Calculated properties

formula  symmetry  theory  result
Ca(HSO₄)₂·H₂O  C2/c, No. 15  r2SCAN+rVV10  density 2.21 g/cm³; cohesive energy 4.34 eV/atom
Fe₃CoBe₂ intermetallic  Fmm2, No. 42  DFT (r2SCAN)  net magnetic moment 1.49 μB/atom
potassium silver zinc fluoride (KAgZn₂F₆)  P4/mmm, No. 123  DFT (r2SCAN)  volume 12.9 Å³/atom
ruthenium beryllium silicide (RuBe₂Si)  Fm3̄m, No. 225  DFT (r2SCAN)  formation energy -0.02 eV/atom
potassium silver nickel fluoride (K₂AgNiF₆)  P4/mbm, No. 127  r2SCAN+U  net magnetic moment 0.00 μB/atom
Y₂Rh₂In intermetallic  P4/mbm, No. 127  DFT (r2SCAN)  net magnetic moment 0.00 μB/atom
magnesium ruthenium boride (MgRuB)  Fddd, No. 70  DFT (r2SCAN)  density 5.78 g/cm³; energy above competing phases 21 meV/atom; cohesive energy 5.01 eV/atom; states at Fermi level 0.22 per eV per atom
lithium silver sulfide (LiAgS)  Cmme, No. 67  DFT (PBEsol)  volume 17.5 Å³/atom
HfAuIn intermetallic  F4̄3m, No. 216  r2SCAN with spin-orbit coupling  inversion energy by r2SCAN (negative if inverted) 1.15 eV
trigonal BaSi₂  P3̄m1, No. 164  DFT (r2SCAN)  net magnetic moment 0.00 μB/atom
InSeF  R3m, No. 160  r2SCAN+rVV10  density 6.25 g/cm³; energy above competing phases 107 meV/atom; cohesive energy 3.61 eV/atom
RbCu2F5  C2/c  DFT (r2SCAN)  density 4.39 g/cm³; energy above competing phases 21 meV/atom; cohesive energy 3.77 eV/atom